{"compound": "wz-GaN with a cation-site Lu concentration of 16.7%", "system": "(0001) film, -2% biaxial strain, Ga40Lu8N48 SQS cell, homogeneous polarization switching via the h-BN-like structure", "method": "HSE06 on r2SCAN+rVV10 geometries", "remark": "not checked against measurements", "polarisation switching barrier [meV per formula unit]": 542.1}
{"compound": "polar orthorhombic HfO2 (space group Pca2₁)", "system": "film orientation (001), -2% biaxial strain, lowest unconstrained path located for switching 32 formula units", "method": "r2SCAN+rVV10", "remark": "not checked against measurements", "polarisation switching barrier [meV per formula unit]": 33.2}
{"compound": "wz-GaN with a cation-site Sc concentration of 41.7%", "system": "(0001) layer, -2% biaxial strain, one quasi-random Ga28Sc20N48 structure, lowest polarization-inversion path found with no constraint on the path, 48 formula units", "method": "r2SCAN+rVV10", "remark": "not checked against measurements", "polarisation switching barrier [meV per formula unit]": 78.0}
{"compound": "polar orthorhombic (Pca21) Hf0.5Zr0.5O2 with Ti on 6.25% of the cation sites", "system": "(111) film at -1% biaxial strain, one quasi-random Hf15Zr15Ti2O64 cell, uniform polarization reversal through the tetragonal structure", "method": "LDA", "remark": "not checked against measurements", "polarisation switching barrier [meV per formula unit]": 56.5, "energy offset of the reversed-polarization state from the starting state, without dopant migration [meV per formula unit]": 1.1, "½ΔP on switching, c-axis component [μC/cm²]": 59.5}
{"compound": "orthorhombic Pca2_1 Hf0.5Zr0.5O2 with La and Sc on 3.12% and 3.12% of the cation sites and compensating V_O on 1.56% of the O sites", "system": "fully relaxed, one Hf15Zr15LaScO63 SQS, uniform switching through the tetragonal P4_2/nmc structure", "method": "HSE06 on r2SCAN+rVV10 geometries", "remark": "not checked against measurements; the tetragonal structure is distorted", "polarisation switching barrier [meV per formula unit]": 50.5}
{"compound": "polar orthorhombic HfO2 (space group Pca2_1) with 6.25% of the cations replaced by Al and 6.25% by Ta", "system": "σ = 0, Hf28Al2Ta2O64 SQS (one configuration), homogeneous P reversal through Pbcm, O anions traversing the metal planes", "method": "PBEsol", "remark": "not checked against measurements", "polarisation switching barrier [meV per formula unit]": 157.5, "energy offset of the reversed-polarization state from the starting state, without dopant migration [meV per formula unit]": 2.6, "½ΔP on switching, c-axis component [μC/cm²]": 73.5}
{"compound": "polar o-Hf0.5Zr0.5O2 with 12.5% of the cations replaced by Sc and 3.12% of the O sites left vacant as compensation", "system": "zero stress, single Hf14Zr14Sc4O62 SQS, lowest-energy unconstrained switching path found, 32 f.u. reversed", "method": "r2SCAN", "remark": "not checked against measurements", "polarisation switching barrier [meV per formula unit]": 22.8}
{"compound": "polar o-ZrO2 with 3.12% of the cations replaced by Ba and 1.56% of the O sites left vacant as compensation", "system": "(111) layer, -3% biaxial strain, one quasi-random Zr31BaO63 structure, lowest polarization-inversion path found with no constraint on the path, 32 formula units", "method": "LDA", "remark": "not checked against measurements", "polarisation switching barrier [meV per formula unit]": 18.6}
{"compound": "wurtzite AlN with 16.7% B on the cation sublattice, the B atoms filling neighboring basal planes in turn", "system": "zero stress, Al40B8N48 supercell, lowest-energy unconstrained polarization switching path found for 48 formula units", "method": "HSE06 on r2SCAN+rVV10 geometries", "remark": "not checked against measurements", "polarisation switching barrier [meV per formula unit]": 78.2}
{"compound": "polar Pca2₁ phase of ZrO2 with 6.25 cat.% Ti", "system": "σ = 0, Zr30Ti2O64 SQS (one configuration), homogeneous P reversal through Pbcm, O anions traversing the metal planes", "method": "PBEsol", "remark": "not checked against measurements", "polarisation switching barrier [meV per formula unit]": 121.5, "energy offset of the reversed-polarization state from the starting state, without dopant migration [meV per formula unit]": 0.1, "½ΔP on switching, c-axis component [μC/cm²]": 67.7}
{"compound": "wz-GaN:Zn,Si with 25% Zn and 25% Si as percentages of all cation sites", "system": "zero stress, single Ga24Zn12Si12N48 SQS, lowest-energy unconstrained switching path found, 48 f.u. reversed", "method": "LDA", "remark": "not checked against measurements", "polarisation switching barrier [meV per formula unit]": 110.8}
{"compound": "polar Pca2₁ phase of ZrO2 with 18.8 cat.% Sn", "system": "σ = 0, one Zr26Sn6O64 SQS supercell, coherent polarization reversal with polar/spacer layer exchange", "method": "r2SCAN+rVV10", "remark": "not checked against measurements", "polarisation switching barrier [meV per formula unit]": 35.3, "energy offset of the reversed-polarization state from the starting state, without dopant migration [meV per formula unit]": -4.8, "½ΔP on switching, c-axis component [μC/cm²]": 43.0}
{"compound": "polar orthorhombic (Pca21) Hf0.5Zr0.5O2 with B on 6.25% of the cation sites and compensating vacancies on 1.56% of the O sites", "system": "stress-free, one quasi-random Hf15Zr15B2O63 cell, lowest unconstrained path found for polarization reversal in 32 formula units", "method": "LDA", "remark": "not checked against measurements", "polarisation switching barrier [meV per formula unit]": 69.8}
{"compound": "polar orthorhombic (Pca21) ZrO2 with Mg on 3.12% of the cation sites and compensating vacancies on 1.56% of the O sites", "system": "(001) film at +3% biaxial strain, one quasi-random Zr31MgO63 cell, uniform polarization reversal with oxygen crossing the cation planes, through Pbcm", "method": "HSE06 on r2SCAN+rVV10 geometries", "remark": "not checked against measurements", "polarisation switching barrier [meV per formula unit]": 186.4}
{"compound": "Ge-doped, O-deficient polar orthorhombic Pca2_1 Hf0.5Zr0.5O2 with Ge on 6.25% of cation sites and uncompensated vacancies on 1.56% of O sites", "system": "fully relaxed, one Hf15Zr15Ge2O63 SQS, uniform switching through the tetragonal P4_2/nmc structure", "method": "LDA", "remark": "not checked against measurements; the tetragonal structure is distorted", "polarisation switching barrier [meV per formula unit]": 39.8, "energy offset of the reversed-polarization state from the starting state, without dopant migration [meV per formula unit]": 23.9, "½ΔP on switching, c-axis component [μC/cm²]": 47.9}
{"compound": "polar orthorhombic (Pca21) HfO2 with Ce on 12.5% of the cation sites, with the dopants filling adjacent cation planes in turn, normal to the polar phase's c axis", "system": "stress-free, Hf28Ce4O64 cell, uniform polarization reversal through the tetragonal structure", "method": "LDA", "remark": "not checked against measurements", "polarisation switching barrier [meV per formula unit]": 40.8, "energy offset of the reversed-polarization state from the starting state, without dopant migration [meV per formula unit]": 0.0, "½ΔP on switching, c-axis component [μC/cm²]": 50.5}